First-principles data

MoPt2 [Immm] | anisotropic Eliashberg theory in PBEsol | superconducting temperature by anisotropic Eliashberg theory 3.0 K
LaRhPdGe2 [P4/nmm] | anisotropic Eliashberg theory in PBEsol | superconducting temperature by anisotropic Eliashberg theory 3.3 K
InSnTe2 [R-3m] | anisotropic Eliashberg theory in PBEsol | superconducting temperature by anisotropic Eliashberg theory 3.4 K
YZr4N4 [C2/m] | anisotropic Eliashberg theory in PBEsol | superconducting temperature by anisotropic Eliashberg theory 3.5 K
Zr3In [Pm-3m] | anisotropic Eliashberg theory in PBEsol | superconducting temperature by anisotropic Eliashberg theory 0.2 K
KAgCd [Imma] | anisotropic Eliashberg theory in PBEsol | superconducting temperature by anisotropic Eliashberg theory 0.0 K
ScHf2N3 [P-3m1] | anisotropic Eliashberg theory in PBEsol | superconducting temperature by anisotropic Eliashberg theory 2.9 K
D019 MgCd3 [P63/mmc] | anisotropic Eliashberg theory in PBEsol | superconducting temperature by anisotropic Eliashberg theory 0.0 K; vs experiment: superconducting temperature = 0.185 K (DO_19)
Zr2Te3 [R-3] | anisotropic Eliashberg theory in PBEsol | superconducting temperature by anisotropic Eliashberg theory 0.6 K
rock-salt YSe [Fm-3m] | anisotropic Eliashberg theory in PBEsol | superconducting temperature by anisotropic Eliashberg theory 4.2 K; vs experiment: superconducting temperature = 4 K (single crystal)
Ca3Al2GeAs [Imm2] | anisotropic Eliashberg theory in PBEsol | superconducting temperature by anisotropic Eliashberg theory 5.4 K
Zr2Si [I4/mcm] | anisotropic Eliashberg theory in PBEsol | superconducting temperature by anisotropic Eliashberg theory 0.0 K
Nb3Mo [Fm-3m] | anisotropic Eliashberg theory in PBEsol | superconducting temperature by anisotropic Eliashberg theory 4.4 K; vs experiment: Nb0.75Mo0.25 (alloy, bcc, Im-3m): superconducting temperature = 3.4 K
Mo3B2 [P4/mbm] | anisotropic Eliashberg theory in PBEsol | superconducting temperature by anisotropic Eliashberg theory 5.0 K
ZrNb2C3 [P-3m1] | anisotropic Eliashberg theory in PBEsol | superconducting temperature by anisotropic Eliashberg theory 5.5 K
Pd7AuAs2 [I4/mmm] | anisotropic Eliashberg theory in PBEsol | superconducting temperature by anisotropic Eliashberg theory 0.0 K
TmZr2Sn [Cmcm] | anisotropic Eliashberg theory in PBEsol | superconducting temperature by anisotropic Eliashberg theory 0.0 K
HfSiSe [P4/nmm] | anisotropic Eliashberg theory in PBEsol (remark: relaxed again to a c axis 11% shorter than its try's) | superconducting temperature by anisotropic Eliashberg theory 0.0 K
Y3Ir3Zn [Cmcm] | anisotropic Eliashberg theory in PBEsol | superconducting temperature by anisotropic Eliashberg theory 0.5 K
Nb2C [P-3m1] | anisotropic Eliashberg theory in PBEsol | superconducting temperature by anisotropic Eliashberg theory 0.4 K
Nb3WSe8 [Pm] | anisotropic Eliashberg theory in PBEsol | superconducting temperature by anisotropic Eliashberg theory 16.6 K
YCu2 [Imma] | anisotropic Eliashberg theory in PBEsol | superconducting temperature by anisotropic Eliashberg theory 0.1 K
Zr3Co3Tl [Cmcm] | anisotropic Eliashberg theory in PBEsol | superconducting temperature by anisotropic Eliashberg theory 2.0 K
Th3C2O [Immm] | anisotropic Eliashberg theory in PBEsol | superconducting temperature by anisotropic Eliashberg theory 2.2 K
Nb3MoSe8 [Pm] | anisotropic Eliashberg theory in PBEsol | superconducting temperature by anisotropic Eliashberg theory 16.2 K
ZrCu2Zn [Fm-3m] | anisotropic Eliashberg theory in PBEsol | superconducting temperature by anisotropic Eliashberg theory 0.0 K
B1 YS | anisotropic Eliashberg theory in PBEsol | superconducting temperature by anisotropic Eliashberg theory 2.8 K; vs experiment: superconducting temperature = 1.9 K (NaCl type, 10% vacancies)
HfVB4 [P6/mmm] | anisotropic Eliashberg theory in PBEsol | superconducting temperature by anisotropic Eliashberg theory 0.1 K
InZr3N2 [P6_3/mmc] | anisotropic Eliashberg theory in PBEsol | superconducting temperature by anisotropic Eliashberg theory 7.2 K
Sc4Ni2InSi4 [C2/m] | anisotropic Eliashberg theory in PBEsol | superconducting temperature by anisotropic Eliashberg theory 0.0 K
Lu2NS [P63/mmc] | anisotropic Eliashberg theory in PBEsol | superconducting temperature by anisotropic Eliashberg theory 0.2 K
Zr2TiN3 [Immm] | anisotropic Eliashberg theory in PBEsol | superconducting temperature by anisotropic Eliashberg theory 11.5 K